| Compound | System | Method | Remark | Result |
|---|---|---|---|---|
| hydroxylated wurtzite ZnO(0001), with 5.6 bridging OH per nm² | Si atom (bonded to 2 N and 2 C, and to O of the surface) of intact adsorbed SiMe2(NMe2)2, coverage 0.92 per nm² | r²SCAN ΔSCF on r²SCAN+rVV10 geometries | not checked against measurements; the slab has an unscreened polarization field; a bond of the surface opens | Si 2p3/2 binding energy shift with respect to Si bound to 2 N and 2 C in gas-phase bis(dimethylamino)dimethylsilane -1.37 eV; initial-state part of the Si 2p3/2 shift (relative to Si bonded to 2 N and 2 C in gaseous SiMe2(NMe2)2) -0.07 eV; final-state (screening) part of the Si 2p3/2 shift (relative to Si bonded to 2 N and 2 C in gaseous SiMe2(NMe2)2) -1.30 eV |
| bare anatase TiO2(101) | Si atom (bonded to 2 N and 2 C) of intact adsorbed SiMe2(NMe2)2, coverage 0.86 per nm² | HSE06 ΔSCF on r²SCAN+rVV10 geometries | not checked against measurements | Si 2p3/2 binding energy shift with respect to Si bound to 2 N and 2 C in gas-phase bis(dimethylamino)dimethylsilane 1.09 eV |
| buckled-dimer Si0.5Ge0.5(100)p(2×2) surface without adsorbates | Si atom (bonded to 3 Cl and Si) of intact adsorbed Si2Cl6, coverage 0.82 per nm² | r²SCAN ΔSCF on r²SCAN+rVV10 geometries | not checked against measurements; one random arrangement of the alloy; at best metastable, as a reacted form is lower | Si 2p3/2 XPS chemical shift referenced to the Si atom bonded to Si and 3 Cl in the free Si2Cl6 molecule -2.34 eV; initial-state Si 2p3/2 CLS vs. Si with 3 Cl and one Si as nearest neighbors in Si2Cl6 vapor -0.56 eV; core-hole screening contribution to the Si 2p3/2 binding energy shift with respect to Si bound to 3 Cl and another Si in gaseous Si2Cl6 -1.78 eV |
| (111)-oriented bixbyite In2O3 with a bare surface | Si atom (in ClH2Si; bonded to 2 H and Cl, and to O of the surface) of reacted SiH2Cl2 (split into ClH2Si (on O) and Cl (on In)), coverage 0.56 per nm² | HSE06 ΔSCF on r²SCAN+rVV10 geometries | not checked against measurements; other products may be lower | binding-energy shift ΔE_B of the Si 2p3/2 level from that of Si bound to 2 H and 2 Cl in gaseous SiH2Cl2 -1.12 eV |
| bare monoclinic ZrO2(-111) | Si atom (bonded to H and 3 N, and to O of the surface) of intact adsorbed SiH(NMe2)3, coverage 0.75 per nm² | HSE06 ΔSCF on r²SCAN+rVV10 geometries | not checked against measurements | ΔBE(Si 2p3/2) relative to Si bonded to H and 3 N in gas-phase SiH(NMe2)3 -0.19 eV |
| clean α-Al2O3(1-102) | Si atom (bonded to 3 C and Cl) of intact adsorbed SiMe3Cl, coverage 0.82 per nm² | r²SCAN ΔSCF on r²SCAN+rVV10 geometries | not checked against measurements; at best metastable, as a reacted form is lower | Si 2p3/2 core-electron binding energy shift (ΔCEBE) from the Si site with 3 C and one Cl as bonded neighbours in an isolated SiMe3Cl molecule 0.03 eV; initial state contribution to the Si 2p3/2 XPS shift relative to Si bonded to 3 C and Cl in SiMe3Cl vapour 0.91 eV; final-state (screening) part of the Si 2p3/2 shift relative to Si bonded to 3 C and Cl in gaseous SiMe3Cl -0.88 eV |
| bare Mo(110) | Si atom (in SiH2; bonded to 2 H, and to 4 Mo of the surface) of reacted SiH3Cl (split into SiH2 (on Mo), H (on Mo) and Cl (on Mo)), coverage 0.89 per nm² | r²SCAN ΔSCF on r²SCAN+rVV10 geometries | not checked against measurements; other products may be lower | vacuum-referenced Si 2p3/2 BE shift (adsorbate-free substrate's work function added) from the gas-phase SiH3Cl value for Si with bonds to 3 H and Cl -4.31 eV; initial-state part of the Si 2p3/2 shift (relative to Si bonded to 3 H and Cl in gaseous SiH3Cl, after adding the adsorbate-free surface's work function) -0.50 eV; final-state (screening) part of the Si 2p3/2 shift (relative to Si bonded to 3 H and Cl in gaseous SiH3Cl, after adding the adsorbate-free surface's work function) -3.81 eV |
| fluorinated (-111) facet of m-HfO2 (θ_F = 18.3 nm⁻²) | Si atom (bonded to 4 O) of intact adsorbed Si(OEt)4, coverage 0.76 per nm² | HSE06 ΔSCF on r²SCAN+rVV10 geometries | not checked against measurements; the surface is metastable, as it has a lower form; a bond of the surface opens | core-level Si 2p3/2 binding-energy shift (relative to Si bonded to 4 O in gaseous Si(OEt)4) 2.28 eV |
| bare (010) surface of NiSi (space group Pnma, b < a and b < c) | Si atom (bonded to 2 H and 2 N, and to 2 Ni of the surface) of intact adsorbed SiH2(NHtBu)2, coverage 0.44 per nm² | RPBE ΔSCF on r²SCAN+rVV10 geometries | not checked against measurements; the thin slab distorts; the surface is metastable, as it has a lower form | core-level Si 2p3/2 binding-energy shift (relative to Si bonded to 2 H and 2 N in gaseous SiH2(NHtBu)2, after adding the adsorbate-free surface's work function) -0.45 eV |
| AlN(0001) slab with a mixed top termination of 75% Al–OH and 25% Al–H2O | Si atom (in ClH2Si; bonded to 2 H and Cl, and to O of the surface) of reacted SiH2Cl2 (split into ClH2Si (on O) and Cl (with no bond to the surface)), coverage 1.00 per nm² | r²SCAN ΔSCF on r²SCAN+rVV10 geometries | not checked against measurements; the slab has an unscreened polarization field; the surface is metastable, as it has a lower form; other products may be lower | binding-energy shift ΔE_B of the Si 2p3/2 level from that of Si bound to 2 H and 2 Cl in gaseous SiH2Cl2 -2.46 eV; initial-state component of the Si 2p3/2 chemical shift with respect to silicon bonded to 2 hydrogen and 2 chlorine atoms in gaseous SiH2Cl2 -1.42 eV; core-hole screening contribution to the Si 2p3/2 BE shift (referenced to Si with 2 H and 2 Cl bonded neighbors in SiH2Cl2 vapor) -1.04 eV |